Computed values

crystal  case  method  remark  result
Si0.5Ge0.5(100)-(2×1), with one H on each dimer atom  etch step (*Ge)(*GeH)(*Si)SiH + HF(g) + H2O(g) → (*Ge)(*GeH)(*Si)SiF + H2(g) + H2O(g) (HF replacing H, with H2O as the proton's relay), at a site where one Si atom starts bonded to H at 1.49, Si at 2.36, Ge at 2.40, Ge at 2.45 Å, 1.22 nm² cell  transition-state theory on ωB97M-V//r2SCAN+rVV10  r2SCAN+rVV10 missed its lab check on barriers; one random arrangement of the alloy  log10 of the rate constant of crossing the barrier in s⁻¹ (from the adsorbed state, 25 °C) -8.8; log10 of the rate constant of crossing the barrier in s⁻¹ (from the adsorbed state, 250 °C) 0.1; log10 of the rate constant of crossing the barrier in s⁻¹ (from the adsorbed state, 600 °C) 4.7
otherwise hydrogen-terminated Si(001) 2x1 surface with rebonded SB-type steps  reaction SiH3CH3(g) → SiH3* + CH3* (dissociative adsorption) at two neighbouring rebonded atoms at a step's foot (bare Si and bare Si), surface supercell of 4.73 nm²  transition-state theory on HSE06-D3(BJ)//r2SCAN+rVV10  r2SCAN+rVV10 missed its lab check on barriers  log10 of the rate constant of crossing the barrier in s⁻¹ (from the adsorbed state, 800 °C) 6.5; log10 of the rate constant of crossing the barrier in s⁻¹ (from the adsorbed state, 1000 °C) 7.2
hydroxylated α-cristobalite SiO2(101) with 4.9 single silanols per nm²  reaction O-AlMe(OiPr)* + H2O → O-Al(OH)(OiPr)* + CH4 (co-reactant's ligand exchange; following O-H* + AlMe2(OiPr) → O-AlMe(OiPr)* + CH4; the grafted Al is bonded to one O and one OH of the surface), surface supercell of 1.63 nm²  transition-state theory on ωB97M-V//r2SCAN+rVV10 with a CCSD(T) cluster correction  r2SCAN+rVV10 missed its lab check on barriers; a lower path may exist  log10 of the rate constant of crossing the barrier in s⁻¹ (from the adsorbed state, 300 °C) 2.1; log10 of the rate constant of crossing the barrier in s⁻¹ (from the adsorbed state, 400 °C) 3.8
unpassivated β-Si3N4 (0001) surface  etch step *NH + HBr(g) → Br (on 1 Si) + *NH-H (HBr splitting its H-Br bond; once the site has reacted with 1 HBr), in-plane cell area of 1.50 nm²  transition-state theory on RPBE//r2SCAN+rVV10  not checked against measurements; the surface is metastable, as it has a lower form  log10 of the rate constant of crossing the barrier in s⁻¹ (from the adsorbed state, 25 °C) 11.1; log10 of the rate constant of crossing the barrier in s⁻¹ (from the adsorbed state, 250 °C) 11.9